DFT results

## Al(CH$_3$)$_2$ on Mo(111)
rev-vdW-DF2 results
remark: this method missed its lab check
formation energy relative to Al(s), CH$_4$(g) and H$_2$(g): -1.08 eV

## CHCCHC adsorbed on Ru(0001)
RPBE//rev-vdW-DF2 results
remark: the same calculation in rev-vdW-DF2 missed its lab check
formation energy relative to CH$_4$(g) and H$_2$(g): 5.13 eV

## O at an interstitial site in amorphous InGaZnO$_4$ formed by cooling at 3 K/ps, at a site where it rests at charge 0 as a peroxide ion, with O bonded to Ga at 1.98 Å, In at 2.13 Å, and O bonded to Zn at 2.01 Å, In at 2.23 Å, Fermi level at the conduction band minimum, against ½O2
hybrid DFT (HSE06) results
remark: a learned potential made the glass; not checked against measurements, and a related check on crystals missed; one site in one model
formation energy of the defect in the 0 charge state: 1.31 eV
formation energy of the defect in the -2 charge state: -0.62 eV